{"compound": "the reaction HCOOH* → CHOH* + O* on Mo(110) precovered with 10.7 F per nm²", "system": "1.12 nm² cell", "method": "optB88-vdW//rev-vdW-DF2", "remark": "not checked against measurements; the layer rearranges into a higher form than its reference, and a lower one may exist; the layer has a lower arrangement that the search missed", "reaction energy with each species adsorbed separately [eV]": -1.08}
{"compound": "a-Si3N4 surface at coverages of 4.3 nm⁻² for NH2 and 4.3 nm⁻² for NH", "system": "etch step (*N)3Si(NH2) + HF(g) → (*N)2SiF(NH2) + *NH (HF breaking the Si-N back bond, with a neighbouring group of the surface as the proton's relay), Si site with initial Si-N bond lengths of 1.73, 1.73, 1.79 and 1.79 Å, cleavage of the 1.79 Å bond, 1.16 nm² surface cell", "method": "HSE06-D3(BJ)//r²SCAN+rVV10", "remark": "not checked against measurements; its edge-sharing tetrahedra may be unusually reactive; one patch of a glass that a learned potential made; one site of one small amorphous model; the surface is metastable, as it has a lower form", "ΔE (separated reactants → product) [eV]": -1.98}
{"compound": "porous organosilicate glass (SiCOH) with a CH3:Si ratio of 2:3 (Si27C18O45H54 model)", "system": "reaction Si-O + HF → Si-F + H-O of one molecule with one Si-O bond, for a single site chosen for its low-energy product, bond length 1.63 Å, the Si under attack bound to 3 O and 1 C and the departing O to 2 Si at 138° to that bond", "method": "rev-vdW-DF2 on r²SCAN+rVV10 geometries", "remark": "the same calculation in r2SCAN+rVV10 missed its lab check on reaction energies; the glass is a bond-switching model", "Δ_rE relative to the infinitely separated molecule and glass, negative if exoergic [eV]": -0.63}
{"compound": "adsorbate-free amorphous InGaZnO4", "system": "reaction H2 → H* + H* (dissociative adsorption), 1.16 nm² surface cell", "method": "r²SCAN+rVV10", "remark": "not checked against measurements; a product with both H on O may be much lower; one patch of a glass that a learned potential made", "product energy relative to the isolated reactants [eV]": -0.61}
{"compound": "CH3CHCH(a) → CH2CHCH(a) + H(a) on the Cu(111) facet", "method": "rev-vdW-DF2", "remark": "not checked against measurements", "reaction energy with each species adsorbed separately [eV]": 0.47}
{"compound": "elementary step AlClF2* + * → AlClF* + F* on RuAl(100) with Al termination", "method": "rev-vdW-DF2", "remark": "this method puts whole depositions too far uphill", "reaction energy with each species adsorbed separately [eV]": 0.75}
{"compound": "the reaction CH2CHCH2* + O* → CH2CHCH* + OH* on Ni(111)", "method": "optB88-vdW//rev-vdW-DF2", "remark": "not checked against measurements", "reaction energy with each species adsorbed separately [eV]": 0.23}
{"compound": "amorphous ZrO2", "system": "reaction Zr-O + H2O → Zr-OH + H-O of one molecule with one Zr-O bond, at one 2.02 Å bond picked as typical, with the attacked Zr bonded to 7 O, and the leaving O to 3 Zr at angles of 107° and 145° to the bond", "method": "r²SCAN on r²SCAN+rVV10 geometries", "remark": "the same calculation in r2SCAN+rVV10 missed its lab check on reaction energies; a learned potential made the glass; other bonds change too; the search is unsure in glasses with a metal; the attacked bond doesn't fully break", "Δ_rE relative to the infinitely separated molecule and glass, negative if exoergic [eV]": 0.65}
{"compound": "W(110) (clean surface)", "system": "reaction [C4H10N]* + MoCl5 → Cl* + [C4H10N]MoCl4* at a full inhibitor layer of butylamine (bound by BuNH2 → C4H10N* + ½ H2; 6.1 per nm²), less one molecule per cell,, 1.48 nm² surface unit cell", "method": "optB88-vdW//r²SCAN+rVV10", "remark": "not checked against measurements", "reaction energy from the separated reactants to the adsorbed products [eV]": -2.62, "reaction energy to the fully separated products, referenced to the separated reactants [eV]": 0.32}
{"compound": "reaction Ni(C2H5)Cl* + H* → NiCl* + C2H6* on the Al/Ni-terminated NiAl(110) surface", "method": "RPBE//rev-vdW-DF2", "remark": "this method puts whole depositions too far uphill", "reaction energy with each species adsorbed separately [eV]": -0.57}
{"compound": "CCH2CH2CCCHCHC(a) → CCHCH2CCCHCHC(a) + H(a) on the Ru(0001) facet", "method": "optB88-vdW//rev-vdW-DF2", "remark": "not checked against measurements", "reaction energy with each species adsorbed separately [eV]": -0.07}
{"compound": "OH-terminated α-cristobalite SiO2(101) with 4.9 OH nm⁻² as single silanols", "system": "reaction O-SiHCl2* + H → O-SiHCl* + HCl (ligand's removal by a hydrogen atom; following O-H* + SiHCl3 → O-SiHCl2* + HCl; the grafted Si is bonded to one O of the surface), 1.63 nm² surface cell", "method": "HSE06-D3(BJ)//r²SCAN+rVV10 with a ωB97M-V cluster correction", "remark": "not checked against measurements", "E_rxn (non-interacting reactants to non-interacting products) [eV]": 0.45, "ΔE (separated reactants → adsorbed products, before desorption) [eV]": 0.08, "volatile by-product desorption energy [eV]": 0.36}
{"compound": "(111) surface of silicon with one F atop every top-layer Si atom", "system": "etch step (*Si)SiF3 + F(g) → *Si• + SiF4(g) (F• breaking the last Si-Si back bond; once the site has reacted with 2 F2), surface unit cell of 1.15 nm²", "method": "HSE06-D3(BJ)//r²SCAN+rVV10 with a CCSD(T) cluster correction", "remark": "not checked against measurements; an adsorbed atom starts beneath the surface", "energy of the separated products relative to the separated reactants [eV]": -4.95}
{"compound": "elementary step CHNH2* + * → NH2* + CH* on Rh(111)", "method": "rev-vdW-DF2", "remark": "not checked against measurements", "reaction energy with each species adsorbed separately [eV]": -0.42}
{"compound": "the reaction P2* → 2 P* on Al/Rh-terminated RhAl(110)", "method": "optB88-vdW//rev-vdW-DF2", "remark": "not checked against measurements; an adsorbate's atoms are at most weakly bonded to each other", "reaction energy with each species adsorbed separately [eV]": 0.23}
{"compound": "the reaction CH2CH* → CH2C* + H* on Si-terminated Mo5Si3(110)", "method": "optB88-vdW//rev-vdW-DF2", "remark": "not checked against measurements", "reaction energy with each species adsorbed separately [eV]": -0.19}
{"compound": "Si3H8_ad → SiH3SiH2SiH2_ad + H_ad on PtSi (011) (Si-terminated, axes b < a < c)", "method": "rev-vdW-DF2", "remark": "not checked against measurements", "reaction energy with each species adsorbed separately [eV]": -1.37}
{"compound": "CHNH2(ads) → NH2(ads) + CH(ads) on Si-terminated t-WSi2(112)", "method": "rev-vdW-DF2", "remark": "not checked against measurements; the surface itself rearranges", "reaction energy with each species adsorbed separately [eV]": -1.41}
{"compound": "SiI3* → SiI2* + I* on Si-terminated TiSi(210) (b < c < a)", "method": "RPBE//rev-vdW-DF2", "remark": "not checked against measurements; an adsorbate has partly split; a bond is so stretched that an adsorbate may be little more than its pieces", "reaction energy with each species adsorbed separately [eV]": -0.22}
{"compound": "transfer of one hydrogen atom from AlH(CH3)2* to the surface, leaving Al(CH3)2*, on Al/Sc-terminated Al3Sc(111) at an initial coverage of 16.4 Al* per nm²", "system": "1.16 nm² surface supercell", "method": "RPBE//rev-vdW-DF2", "remark": "this method puts whole depositions too far uphill; the surface itself rearranges; the layer rearranges into a lower form than its reference; an adsorbed state may be short-lived", "reaction energy with each species adsorbed separately [eV]": 0.33}
{"compound": "CH3NHCCH2(a) → CH2CNHCH2(a) + H(a) on the Co(0001) facet", "method": "optB88-vdW//rev-vdW-DF2", "remark": "not checked against measurements", "reaction energy with each species adsorbed separately [eV]": 0.12}
{"compound": "decomposition of adsorbed Co(CO)(NO) to adsorbed Co(CO) and adsorbed NO on Co/Si-terminated CoSi(100)", "method": "RPBE//rev-vdW-DF2", "remark": "this method puts whole depositions too far uphill", "reaction energy with each species adsorbed separately [eV]": 0.47}
{"compound": "decomposition of adsorbed Co(CO)3(NO) to adsorbed Co(CO)2(NO) and adsorbed CO on Al/Co-terminated CoAl(110)", "method": "RPBE//rev-vdW-DF2", "remark": "this method puts whole depositions too far uphill", "reaction energy with each species adsorbed separately [eV]": -1.84}
{"compound": "the reaction CHC(CH)N* → CHCCH* + N* on Si-terminated CoSi2(111) precovered with 16.1 Si per nm²", "system": "1.12 nm² cell", "method": "RPBE//rev-vdW-DF2", "remark": "not checked against measurements; the surface itself rearranges; the products may have a lower form, or attract", "reaction energy with each species adsorbed separately [eV]": -0.26}